Simulation summary

Crystal; Symmetry; Case; Theory; Result; lab value
ZrS₃ (zirconium trisulphide); Cmcm, no. 63; under 1.5 GPa pressure; HSE06+D3; computed bandgap energy 1.78 eV; ZrS3 (monoclinic, P21/m) at ambient pressure: optical gap 2.17 eV (single crystal, optical transmission)
ordered Ga₀.₆Al₀.₄P₀.₄Sb₀.₆; I4̄m2, no. 119; +3% [110]/[001] shear strain; B1WC; computed smallest valence-to-conduction band gap at the same k-point 0.946 eV; -
RhAgRu6; P2/m; -; AM05; average DOS within approximately ±0.2 eV of the Fermi level 1.058 states/eV per atom; -
IrFe₅; Cmmm, no. 65; under 5 GPa pressure; r²SCAN-L; "average DOS within approximately ±0.2 eV of the Fermi level 0.719 states/eV per atom; electron spin polarization in an energy window around E_F 26.06 %; largest local spin magnetic moment μ_spin 2.603 μ_B"; -